Simulation summary

distorted cubic TaN(100) without adsorbates, surface Ta atom (bonded to 5 N, and to F of the adsorbate; 0.6 Å below the adsorbate-free surface's top heavy atom; one of 2 alike) beside intact adsorbed BF3, θ = 0.65 nm⁻²
functional: r2SCAN+rVV10
remark: the thin slab distorts; the surface is metastable, as it has a lower form
shortest Ta–N bond length: 2.19 Å
longest Ta-N bond distance: 2.34 Å
Ta(surface)-F(adsorbate) bond distance: 2.22 Å